Computed values

According to HSE06, the point defect Au(Pd) (site 1 of 4) in trigonal Al9Pd13 (P-3m1, No. 164) (1 out of 26) has a DOS within ~0.4 eV of EF of 0.229 states/eV per atom.
According to PET-OMat-S (machine-learned potential), the (100) face of D022 Pd3V (3.8 Å slab) (remark: not the ground state) has a surface energy of 1.71 J/m2.
According to EV93, the (001) face of arsenopyrite-type AsFeTe (11.2 Å slab) has a workfunction of 4.16 eV.
According to HSE06, the point defect In(P)^{0} (site 1 of 4) in rhombohedral Al3InP4 (R3m, No. 160) (32-atom supercell, referenced to the pure elements) (remark: doubtful: it includes the strain energy of another functional's geometry) has a formation enthalpy of 3.37 eV.
At the r2SCAN level, the point defect Bi(Sn) in tetragonal O4SnSr2 (P4_2/ncm, No. 138) (1 out of 4) shows an energy of substitution of 3.40 eV.
At the r²SCAN+SOC level, the (010) face of monoclinic BGa2P3 (Cm, No. 8) (10.9 Å slab) (remark: doubtful: it includes the strain energy of another functional's geometry) shows a surface energy of 0.92 J/m2.
According to PET-MAD-S 1.6 (machine-learned potential), rhombohedral C4NZr8 (R-3m, No. 166) has a shear modulus (VRH average) of 93.03 GPa, an E_Hill of 226.5 GPa, a single-crystal elastic constant C11 of 282.6 GPa, a single-crystal elastic constant C12 of 72.65 GPa, a single-crystal elastic constant C13 of 62.63 GPa and a single-crystal elastic constant C33 of 244.4 GPa.
At the optPBE-vdW level, the (001) face of orthorhombic CoMo5Ta6 (Immm, No. 71) (20.2 Å slab) shows a workfunction of 4.82 eV.
At the MACE-MPA-0+D3(BJ) (machine-learned potential) level, Lu3ScH4O4Se4 (Cm) shows a K0 of 67 GPa.
At the r2SCAN level, the (010) face of monoclinic Ag2HgSeSiTe3 (Cm, No. 8) (4.4 Å slab) shows a calculated minimum direct band gap of 1.805 eV.
At the MACE-MPA-0+D3(BJ) (machine-learned potential) level, monoclinic BaSSe (P2_1/m, No. 11) shows a mean atomic volume of 30.1 Å³/atom.
At the PBEsol level, a thin film exposing the (100) face of AuFe2Rh (thickness ≈ 8 Å, indexed as {110} in the underlying tetragonal cell) shows a workfunction of 4.86 eV.
According to PBEsol+DMFT, Se substituting for N (site 1 of 4) in Hf6TiN7 (R-3m) (14.3% Se) has a largest lasting magnetic moment of any d shell in the paramagnetic regime of 0.186 μ_B and a largest instantaneous d-shell moment m_inst of 1.506 μ_B.
At the r2SCAN level, the point defect Ti(Sc) in hexagonal ScZn2 (P-62m, No. 189) (1 out of 9) shows a unit-cell edge length a of 7.031 Å, a cell length c of 3.515 Å, an average bond length at the dopant site (11 nearest neighbors) of 2.834 Å and a ΔV/V (per-atom volumes) of -1.554 %.
At the PBEsol level, hexagonal PtSc3Si2Zn3 (P-62m, No. 189) shows a DOS within ~0.2 eV of EF of 0.411 states/eV per atom, a shear modulus (VRH average) of 58.01 GPa, an E_Hill of 149.1 GPa, a single-crystal elastic constant C11 of 179.7 GPa, a single-crystal elastic constant C12 of 51.63 GPa and a single-crystal elastic constant C13 of 105.5 GPa.
According to LDA, the point defect Ni(Pt)^{0} in cubic Ni4PtZr (F-43m, No. 216) (24-atom supercell, referenced to the pure elements) (remark: doubtful: it includes the strain energy of another functional's geometry) has a formation enthalpy of 1.34 eV.